First-principles data

Calculations on CoNiPtSi3 (space group Pm) with r2SCAN yield a mass per unit volume of 8.931 g cm⁻³, an average nearest-neighbor distance of 2.328 Å, an a-axis lattice constant of 5.727 Å, a length of lattice vector b of 3.289 Å, a cell parameter along the c axis of 7.858 Å and a β (conventional cell) of 94.25 deg.
With SevenNet-l3i5 (machine-learned potential), we obtain for Nb2PdSi2(100) (space group P4/mbm) (15.9 Å film) a surface energy γ of 1.84 J/m2.